We ran HSE06 hybrid DFT on Be on Ga's site in beta-Ga2O3 [C2/m] (on the Ga site with 4 O neighbours at a mean 1.84 Å, net spin 1 μB at charge 0 and 0 μB at charge -1) (remark: the host also self-traps holes; such energies were too low in their lab check) and found that its photon energy of vertical emission on hole capture at charge -1, if radiative is 0.05 eV and its vertical photoionization energy for hole emission from charge state 0 is 2.79 eV.
When the vacancy–Ga complex (V_O–Ga_Al) in alpha-alumina [R-3c, no. 167] (spin magnetic moments of 1 and 0 μB in charge states +1 and 0, respectively) is calculated with DD-r2SCAN (remark: one charge is never the lowest (negative U); such values missed their lab check), the Eem for electron capture at q = +1 (vertical, if radiative) is 3.82 eV, the vertical excitation energy from the defect level to the CBM, initial charge state 0 is 7.66 eV, the photon energy of vertical emission on hole capture at charge 0, if radiative is 2.49 eV and the vertical photoionization energy for hole emission from charge state +1 is 6.33 eV.
We ran HSE06 hybrid DFT on Ag on Si's site in alpha-quartz SiO2 [P3221] (net spin 2 μB at charge +1 and 1 μB at charge 0) (remark: the same atoms are lower as another defect; such energies were too low in their lab check) and found that its Eem for electron capture at q = +1 (vertical, if radiative) is 6.14 eV and its vertical photoionization energy for hole emission from charge state +1 is 1.68 eV.
When the vacancy–Lu complex (V_O–Lu_Hf) in monoclinic hafnium oxide (O site in a shell of 3 Hf, mean radius 2.08 Å, charge states 0 and -1 with net moments of 1 μB and 0 μB respectively) is calculated with HISS (remark: the host also self-traps holes; such values missed their lab check), the photon energy of vertical emission on hole capture at charge -1, if radiative is 4.14 eV and the vertical photoionization energy for hole emission from charge state 0 is 6.18 eV.
When Fe replacing Al (Fe_Al) in rhombohedral lanthanum aluminate (spin magnetic moments of 4 and 5 μB in charge states +1 and 0, respectively) is calculated with HSE06 hybrid DFT (remark: such energies were too low in their lab check), the Eem for electron capture at q = +1 (vertical, if radiative) is 3.18 eV and the vertical photoionization energy for hole emission from charge state +1 is 2.29 eV.
We ran DD-r2SCAN on Fe replacing Hf (Fe_Hf) in ordered Hf0.5Zr0.5O2 [Pc, no. 7] (total magnetic moment 4 μB for q = +2 and 5 μB for q = +1, metastable configuration at q = +1) (remark: the same atoms are lower as another defect; a lower electronic state was found; such values missed their lab check) and found that its Eem for electron capture at q = +2 (vertical, if radiative) is 4.19 eV.
We ran HISS on Ru on Sn's site in rutile SnO2 [P42/mnm] (net spin 3 μB at charge +1 and 2 μB at charge 0) (remark: such values missed their lab check) and found that its Eem for electron capture at q = +1 (vertical, if radiative) is 1.60 eV, its vertical excitation energy from the defect level to the CBM, initial charge state 0 is 3.13 eV, its photon energy of vertical emission on hole capture at charge 0, if radiative is 0.92 eV and its vertical photoionization energy for hole emission from charge state +1 is 2.46 eV.
We ran r2SCAN meta-GGA on F on C's site next to a vacancy of C in 4H-SiC [P63mc] (on the hexagonal site of C and the quasi-cubic site of C, net spin 1 μB at charge +2 and 0 μB at charge +1, in a metastable form at charge +2) (remark: it has rearranged away from the named sites; such energies were too low in their lab check) and found that its Eem for electron capture at q = +2 (vertical, if radiative) is 1.67 eV and its vertical photoionization energy for hole emission from charge state +2 is 0.93 eV.